- HgPbSe2 in R3m, two-dimensional (2D) nanosheet, 1 monolayer: LDA calculated band gap 0.47 eV
- zirconium oxide (ZrO2), (001)-oriented slab, approximately 8 Å thick, with Se on the outermost O sites: SCAN calculated band gap 1.11 eV